Simulation summary

compound, system, theory, remark, Hf 4f7/2 CLS relative to the substrate component [eV]
clean monoclinic HfO₂(001) slab, "surface Hf atom (bonded to 4 O, and to 2 F of the adsorbate; 0.8 Å below the adsorbate-free surface's top heavy atom) beside reacted WF6 (split into F5OW (with O from the slab, on Hf) and F (on Hf)), θ = 0.95 nm⁻²", HSE06 ΔSCF on r2SCAN+rVV10 geometries, "its lab check passed, but had no case like this; the surface is metastable, as it has a lower form; other products may be lower; less sure for a transition metal in a compound", 0.29